Computed values

| Formula | Space group | Functional | net spin moment [μB per atom] |
|---|---|---|---|
| Zn6Fe10S21 | P1 | r2SCAN | 0.00 |
| Y2SbTe2 | Ibam, orthorhombic | r2SCAN | 0.00 |